Experimentally, RuAsP (phase not stated) has an optical gap of 0.8 eV (298 K, approximate, sintered powder, diffuse reflectance). When RuAsP [Pmn2<sub>1</sub>] is calculated with DFT-PBEsol, the theoretical band gap is 0.34 eV.